Computed values

Q: What does r2SCAN+rVV10 give for hexagonal Cs2RbPd3In5 in P-6m2, #187?
A: The computed band gap Eg is 0.0 eV.

Q: What does r²SCAN give for monoclinic Sr2Lu4Si9CN16 in Cm, #8?
A: The computed band gap Eg is 2.7 eV.

Task: estimate the HSE06 result for orthorhombic Rb2Pt2CuAg in Pmmn, #59.
Answer: computed band gap Eg 0.1 eV

Q: What does HSE06 give for orthorhombic CsSbN2 in Pbca, #61?
A: The computed band gap Eg is 2.5 eV.

Task: estimate the HSE06 result for triclinic Cu2Ga3Al3TeS9 in P1, #1.
Answer: computed band gap Eg 2.7 eV

Task: estimate the HSE06 result for tetragonal ZnBe3Se4 in I-42m, #121.
Answer: computed band gap Eg 3.5 eV

Task: estimate the HSE06 result for rhombohedral ordered Ge0.125Si0.875C in R3m, #160.
Answer: computed band gap Eg 2.5 eV

Task: estimate the PBEsol result for hexagonal Ti12Ga5C6Te in P-6m2, #187.
Answer: computed band gap Eg 0.0 eV

Q: What does HSEsol give for ZnBeSe2 in Pmc21?
A: The computed band gap Eg is 3.3 eV.

Q: What does HSE06 give for tetragonal Ba2AlB4O9Cl in P4_2nm, #102?
A: The computed band gap Eg is 5.6 eV.

Q: What does r²SCAN give for orthorhombic Ta2WB2 in Pmmn, #59?
A: The computed band gap Eg is 0.0 eV.

Q: What does r²SCAN give for Hf6Pb3C4 in P-6m2?
A: The computed band gap Eg is 0.0 eV.

Task: estimate the HSE06 result for orthorhombic GeAs2O5 in Pbcn, #60.
Answer: computed band gap Eg 1.8 eV

Q: What does r²SCAN give for rhombohedral Mg2Ni3Ga in R-3m, #166?
A: The computed band gap Eg is 0.0 eV.

Q: What does r2SCAN+rVV10 give for rhombohedral Zn2InS4 in R-3m, #166?
A: The computed band gap Eg is 0.0 eV.

Task: estimate the r2SCAN+rVV10 result for Cs2Rb3Na2Ag8V5O20 in I222.
Answer: computed band gap Eg 1.9 eV

Q: What does HSE06 give for tetragonal InGa2AlAs4 in I-42m, #121?
A: The computed band gap Eg is 1.4 eV.

Q: What does r2SCAN+rVV10 give for triclinic Y5Zr2BCl12 in P-1, #2?
A: The computed band gap Eg is 0.0 eV.

Q: What does HSE06 give for Ba2Hf3O8 in C2/m?
A: The computed band gap Eg is 5.7 eV.

Task: estimate the HSE06 result for rhombohedral NaInTe2 in R-3m, #166.
Answer: computed band gap Eg 0.5 eV

Task: estimate the r²SCAN result for hexagonal La3Nd2Ge3 in P6_3/mcm, #193 (remark: 4f levels left out).
Answer: computed band gap Eg 0.0 eV

Task: estimate the r²SCAN result for orthorhombic LiAg24Ca7F48 in Cmm2, #35.
Answer: computed band gap Eg 0.3 eV

Task: estimate the HSE06 result for monoclinic Ga(SeH)Se in Cc, #9.
Answer: computed band gap Eg 2.9 eV

Q: What does r2SCANh give for triclinic La8Ti7IrNb7MoO48 in P1, #1?
A: The computed band gap Eg is 1.7 eV.